Task: estimate the r2SCAN result for monoclinic PdAu₂Sn₆(100) surface (space group No. 12) (15.1 Å thick film).
Answer: WF 4.42 eV

Task: estimate the SevenNet-0 (machine-learned potential) result for a neutral antimony-on-phosphorus antisite defect (site 6 of 7) in rhombohedral In₈P₇Sb (space group No. 160) (48 atoms per supercell, pure elements as reference).
Answer: formation energy 0.47 eV

Task: estimate the r2SCAN result for an iron substitutional on ruthenium in trigonal Ru₂Co (space group No. 164) (site fraction 1/18).
Answer: length of lattice vector a 2.647 angstrom, c 6.361 angstrom, doped-site bond distance d_avg, averaged over the 12 nearest neighbours 2.642 angstrom and change in cell volume per atom -0.388 %

Q: What does PBEsol give for hexagonal ZrNi₂Sn(10-10) surface (space group No. 194) (3.7 Å thick film)?
A: The surface energy per unit area is 2.34 J m⁻².

Q: What does vdW-DF-C09 give for trigonal BaSrPd₂Ga₂ (space group No. 164)?
A: The average DOS within approximately ±0.4 eV of the Fermi level is 0.708 states/eV per atom.

Task: estimate the HSE06 result for a neutral Hg interstitial in CdHg4S2Se3 (space group Imm2) (30-atom cell).
Answer: computed energy of the lowest unoccupied state relative to the highest occupied state 0.000 eV

Task: estimate the HSE06 result for Zr2Ni2GaSb (space group I-42d).
Answer: formation energy per atom -0.85 eV/atom

Q: What does HSE06 give for a neutral Y vacancy in Y2TaPd9 (space group P4/mmm) (24-atom cell)?
A: The average DOS within approximately ±0.4 eV of the Fermi level is 0.300 states/eV per atom.

Task: estimate the PET-OMAD-S (machine-learned potential) result for orthorhombic In₂AlN₂P (space group No. 44) (remark: without LO-TO splitting).
Answer: maximum zone-center phonon frequency (no LO-TO splitting) 555 cm-1

Q: What does LDA give for the (100) surface of MgNiIn (space group Pnma) (4.3 Å film)?
A: The computed energy gap is 0.00 eV.

Q: What does r2SCAN give for Nb substituting for Sc (site 1 of 3) in Sc7P3 (space group P63mc) (1 in 28)?
A: The average DOS within approximately ±0.4 eV of the Fermi level is 0.799 states/eV per atom.

Task: estimate the r2SCAN+D3(BJ) result for a free-standing 2D crystal of orthorhombic ZrSnSSe₃ (space group No. 31) (2-layer slab).
Answer: ⟨d_NN⟩ 2.612 angstrom, distance between the outermost atomic planes 9.334 angstrom and mean interlayer distance 6.197 angstrom

Q: What does TM give for a tungsten substitutional on silicon in A15 trimolybdenum silicide (site fraction 1/8)?
A: The average DOS within approximately ±0.4 eV of the Fermi level is 0.582 states/eV per atom.

Q: What does HSE06 give for the (010) facet of orthorhombic copper germanium selenide (Cu₂GeSe₃) (space group No. 36) (10.1 Å thick film)?
A: The ionization energy is 5.51 eV.

Task: estimate the HISS result for CoPd3Ni4 (space group I4/mmm).
Answer: computed energy gap 0.00 eV

Q: What does r2SCAN give for tetragonal Ru₃CoAl₄(100) surface (space group No. 139) (6.2 Å thick film)?
A: The WF is 4.85 eV.